Compound & Symmetry & Method & Enthalpy of formation [eV atom⁻¹] \\
\hline
Cs4PoO5 & I4 & r2SCAN & -1.3 \\
Sc4MgC2Sb & P-6m2 & r2SCAN & -0.7 \\
AgCu3Ge4Y2 & P-4m2 & r2SCAN & -0.4 \\
CdCl6RbTl & P312 & r²SCAN+rVV10 & -1.4 \\
BiCdCl6In & P-31c & r²SCAN+rVV10 & -1.2 \\
AuSc6Se5 & C2/m & r2SCAN & -1.7 \\
Cs2UF6 & P-3m1 & r²SCAN+U & -3.6 \\
RhSi2Y3 & Pnma & r2SCAN & -0.9 \\
Bi6CaIn8 & R-3 & r²SCAN+rVV10 & -0.1 \\
ScTe3 & Cmcm & r²SCAN+rVV10 & -0.8 \\
Mg6IrZn & I4/mmm & r2SCAN & -0.2 \\
AlBiSr2Te5 & Cmc21 & r²SCAN+rVV10 & -1.1 \\
titanium diphosphide & P4/nmm & r2SCAN & -0.8 \\
Ga2Ir2Sr & Fddd & r2SCAN & -0.7 \\
Ba3Sr6Ca2 & C2/m & r2SCAN & 0.0 \\
B2Gd3Ni13 & P6/mmm & r2SCAN & -0.4 \\
Cs2CuPS4 & Fddd & r²SCAN+rVV10 & -0.9 \\
CaNiCuGa & R3m & r2SCAN & -0.3 \\
CsF6NaNp & P-31c & r²SCAN+U & -3.5 \\
Pd8SnTe2 & Cm & r2SCAN & -0.3 \\
Na2TbDyTe4 & P2/m & r²SCAN+rVV10 & -1.6 \\
ClHSeTl2 & P21/m & r²SCAN+rVV10 & -0.6 \\
Br6CeFe & P-31m & r²SCAN+U+rVV10 & -1.4 \\
Y4BiS2 & Cmcm & r²SCAN+rVV10 & -1.7 \\
CaO8Rb3V2 & C2/m & r2SCAN & -2.5 \\
AgBr4Cl2Cs2Cu & I4/mmm & r²SCAN+rVV10 & -1.2 \\
Ca2Cu3PdSb4 & P-4m2 & r2SCAN & -0.5 \\
NP3Sc8Se3 & R-3m & r2SCAN & -1.7 \\
LaTaVGe2 & I-4m2 & r2SCAN & -0.6 \\
AgNbNi4 & F-43m & r2SCAN & -0.1 \\
C22H24O2 & P-1 & r²SCAN+rVV10 & -0.1 \\
CaSi2Zn2 & I4/mmm & r2SCAN & -0.3 \\